Computed values

(11-20)-oriented ordered In0.2Ga0.8P0.2As0.8 surface [#160], 4.0 Å film by HSE06 => theoretical smallest direct gap 2.474 eV
Ca2IrSn8 [P4/mmm], Y substituting for Ca, 1 in 8 by LDA => density of states within about 0.4 eV of the Fermi level 0.404 states/eV per atom